Simulation summary

At the rSCAN level, the Cu₅Ni (110) surface (P4/mmm, no. 123) (3.6 Å thin film) (remark: doubtful: it includes the strain energy of another functional's geometry) shows a surface energy of 1.87 J/m².
According to PBE, the (110) surface of HfSiO4 (I41/amd) (11.7 Å film) has a surface energy of 1.18 J/m².
According to PET-OMAD-S (machine-learned potential), the Nb₂TaP₃ (010) surface (Cc, no. 9) (21.1 Å thin film) has a surface energy of 2.49 J/m².
According to PBEsol, the ordered Zr₀.₅Ti₀.₅O₂ (100) surface (Pmn2₁, no. 31) (5.8 Å thin film) has a surface energy of 0.37 J/m².
According to PBE, the Zn₂Cu₃ (001) surface (Immm, no. 71) (13.3 Å thin film) has a surface energy of 1.44 J/m².
According to rigid-ion Morse (force field), the ZnMg₂O₃ (001) surface (Immm, no. 71) (13.5 Å thin film) has a surface energy of 1.99 J/m².
According to SevenNet-l3i5 (machine-learned potential), the (100) surface of HfZrO4 (I-4m2) (6.0 Å film) has a surface energy of 0.91 J/m².
At the WC level, the WHfO₄ (010) surface (Cmmm, no. 65) (6.9 Å thin film) (remark: doubtful: it includes the strain energy of another functional's geometry) shows a surface energy of 0.99 J/m².
At the r2SCAN level, the Sn₄CuAu₃ (100) surface (C2/m, no. 12) (16.1 Å thin film) (remark: doubtful: it includes the strain energy of another functional's geometry) shows a surface energy of 0.91 J/m².
At the PET-OMat-S+D3(BJ) (machine-learned potential) level, the (111) facet of potassium hexachloropalladate (K₂PdCl₆) (Fm-3m, no. 225) (11.5 Å thin film) shows a surface energy of 0.18 J/m².
At the MACE-MPA-0 (machine-learned potential) level, the (001) surface of rutile GeO2 (P42/mnm) (4.3 Å film) shows a surface energy of 1.98 J/m².
At the PBE level, the rhombohedral sodium niobium oxide (11-20) surface (R3c, no. 161) (5.4 Å thin film) (remark: doubtful: it includes the strain energy of another functional's geometry) shows a surface energy of 0.73 J/m².
At the r2SCAN+D4 level, the Ga₃AsSb₂ (100) surface (I-4m2, no. 119) (8.5 Å thin film) (remark: doubtful: it includes the strain energy of another functional's geometry) shows a surface energy of 0.69 J/m².
At the PBEsol level, the monoclinic hafnium dioxide (010) surface (P2₁/c, no. 14) (7.8 Å thin film) shows a surface energy of 2.71 J/m².
According to PBE, the AlAgRuTi (110) surface (F-43m, no. 216) (8.9 Å thin film) has a surface energy of 1.47 J/m².
According to PET-OMAD-S+D3(BJ) (machine-learned potential), the (11-20) surface of ZnSiN2 (R3m) (7.6 Å film) has a surface energy of 1.65 J/m².